Computed values

With rev-vdW-DF2, we obtain for the decomposition of surface-bound NH2 to surface-bound NH and hydrogen adatom on W(110) (remark: this method missed its lab check) an activation energy (E_a) relative to the adsorbed reactant state of 0.58 eV.
Calculations on randomly placed Si atoms on Ta sites in NTa (space group Fm-3m, No. 225) (mean over directions with stationary atoms, defect-to-lattice-site ratio 5.8:100, or 12% of the tantalum positions) with LDA + Kubo-Greenwood on PBEsol geometries (remark: not checked against measurements; the perfect host distorts too; part may come from the host's own distortion; many defects may have changed form on relaxing) yield an electrical resistivity in the T → 0 limit of 120 uOhm cm and a residual electrical resistivity normalized by defect concentration of 21 μΩ cm per % of sites.
Calculations on the gas-phase dissociation CF3OCF3 → CF3OCF2 + F (parent molecule: bis(trifluoromethyl) ether) with CCSD(T)//ωB97X-D3(BJ) (remark: not checked against measurements) yield an energy required to break the bond at T = 0 K of 5.40 eV.
With r2SCAN+rVV10, we obtain for the reaction Si-C + NH3 → Si-NH2 + H-C of one molecule with one Si-C bond in a-SiOCN containing 11 at.% H (Si40O40N18C10H14 cell) (at one 1.89 Å bond picked for a low transition state, with the attacked Si bonded to 2 O, 1 N and 1 C, and the leaving C to 2 H and 2 Si at angles of 101°, 111° and 118° to the bond) (remark: the glass is a bond-switching model) a ZPE correction to the energy of the unreacted molecule next to the bond (relative to the free gas and bare glass) of 0.09 eV, a zero-point correction to E_TS, with the free gas and the empty glass as reference of 0.06 eV and a ZPE(products) − ZPE(free reactant molecule) − ZPE(empty glass) of 0.11 eV.
Calculations on the reaction Si-N + H2 → Si-H + H-N of one molecule with one Si-N bond in a-SiN:H with 20 at.% H (Si44N62H26 model) (local geometry of one bond selected for a low transition state: length 1.88 Å, Si–N–Si angles involving it 119° and 129°, 4 N nearest neighbours at the attacked Si, 3 Si at the leaving N) with transition-state theory on r2SCAN+rVV10 (remark: not checked against measurements; the glass is a bond-switching model; may be several orders of magnitude too high; no tunnelling or back reaction) yield a log10(k/s⁻¹) at 25 °C, with the molecule already next to the bond of -6.0.
With scalar-relativistic LDA, we obtain for an isolated O⁰–K⁰ atom pair (vs. E_cm, classical scattering on the repulsive part of V(r), lowest state found) (remark: not checked against measurements) a σ_MT(E = 100 eV) of 2.04 Å², a σ_MT(E = 300 eV) of 1.21 Å², a σ_MT(E = 1000 eV) of 0.543 Å² and a σ_MT(E = 3000 eV) of 0.215 Å².
Calculations on the reaction [C5H7O2]* + Ru(tmm)(CO)3 → [C5H7O2]Ru(tmm)(CO)2* + CO (Ru(tmm)(CO)3 = tricarbonyl(trimethylenemethane)ruthenium) at a full inhibitor layer of acetylacetone (enol) (bound by Hacac + NH2* → C5H7O2* + NH3; 3.4 per nm²), less one molecule per cell, on amorphous Si3N4 with 4.3×10¹⁴ cm⁻² NH2 and 4.3×10¹⁴ cm⁻² NH (in-plane cell area 1.16 nm²) with rev-vdW-DF2//r2SCAN+rVV10 (remark: not checked against measurements; its edge-sharing tetrahedra may be unusually reactive; one patch of a glass that a learned potential made; the slab has a lower form) yield a reaction energy to the adsorbed products, relative to the separated reactants of 0.59 eV and a reaction energy from the separated reactants to the separated products of 0.76 eV.
With r²SCAN, we obtain for an O atom (bonded to 1 In and 2 Ga at 1.84 to 2.21 Å) in amorphous In-Ga-Zn-O (In:Ga:Zn = 1:3:2) (quenched sample no. 7, free of defects) (remark: such values missed their lab check; a learned potential made the glass) a C_Q(¹⁷O) of 4.80 MHz and an electric field gradient asymmetry parameter of 0.77.
With PBEsol (partly with r2SCAN force constants) + T-matrix and Boltzmann transport, we obtain for Hf on the C site (Hf_C) in 4H-CSi (4H polytype, hexagonal C site, charge state +2, Hf relaxed off-center, resembling a vacancy-interstitial pair, free-carrier scattering neglected, directionally averaged) (remark: the same calculation in r2SCAN missed its lab check on dopants that give free carriers; the defect's scattering is probably a little low; rough, as it's largely extrapolated to long waves; from a small supercell, whose images affect the defect strongly) a lattice thermal conductivity (LTC) with 1 × 10^21 defects/cm^3 at T = 300 K of 27.2 W/mK.
With GGA-PBEsol, we obtain for the band of the antisymmetric Hf-Cl stretch of Cl bonded to Hf (2 modes per cell) at the reacting site after the step HfCl4 → HfCl3* + Cl* on bare Al(111) (1.1 nm² cell) (remark: the product may have lower forms) a mean length of the bonds involved in the stretch of 2.328 Å.
With ωB97X-D3(BJ), we obtain for gaseous ZrF3(OH) (name: trifluoro(hydroxo)zirconium) a Hirshfeld charge q(Zr) of 1.01 e, a Hirshfeld charge q(F) per atom of -0.28 e and a charge on the hydroxy group from Hirshfeld population analysis of -0.18 e.
With TASK on r2SCAN geometries, we obtain for hexagonal GaN (P63mc) with O substituting for 2.78% of the N atoms (1.2×10²¹ cm⁻³) (periodic dopants in charge state q = 0, undoped lattice parameters from r2SCAN, w/o SOC) (remark: not checked against measurements) an electron–dopant scattering potential (rms matrix element × cell volume) for states 0.61 Å⁻¹ apart and 1.21 eV from the band edge of 120 eV Å³.
Calculations on an isolated Zr⁰–I⁰ atom pair (vs. E_cm, classical scattering on the repulsive part of V(r), lowest state found) with scalar-relativistic MP2 (remark: not checked against measurements; less sure, as one determinant describes the pair poorly) yield a σ_MT(E = 100 eV) of 5.78 Å², a σ_MT(E = 300 eV) of 3.55 Å², a σ_MT(E = 1000 eV) of 1.91 Å² and a σ_MT(E = 3000 eV) of 1.03 Å².
With rev-vdW-DF2, we obtain for a 2-atom W nanocluster on a single-layer 1T-SnS2 nanosheet (lowest-energy configuration found, surface reaction allowed) (remark: the same calculation in r2SCAN+rVV10 missed its lab check; it reacts with the surface, and a lower structure may well be missing) an E_b/n relative to isolated adatoms (positive = attractive) of 0.59 eV, an E_form per atom (vs. bulk metal) of 0.74 eV and a mean adsorption energy per atom relative to free atoms (positive = exothermic) of 7.99 eV.
With HISS, we obtain for Mo on the In site (Mo_In) in cubic In2O3 (indium site having 6 oxygen neighbours, mean distance 2.19 Å, excess of spin-up over spin-down worth 1 μB at charge +2 and 2 μB at charge +1, charge +2 relaxed to a metastable form) (remark: such values missed their lab check) a photon energy of vertical emission on electron capture at charge +2, if radiative of 0.07 eV and an optical ionization energy (vertical) for electron detrapping from charge +1 of 2.16 eV.
Calculations on a Ga atom (bonded to 4 O; 3.97 Å from the defect) at interstitial H (charge +1; as a hydroxyl; nearest metals Ga at 2.5 Å, Ga at 2.5 Å, Ga at 2.7 Å, Ga at 2.7 Å and Ga at 2.8 Å) in amorphous In-Ga-Zn-O (In:Ga:Zn = 1:4:1) with LAK on r2SCAN geometries (remark: such values missed their lab check; a learned potential made the glass) yield a C_Q (e²qQ/h) of ⁷¹Ga of 14.7 MHz.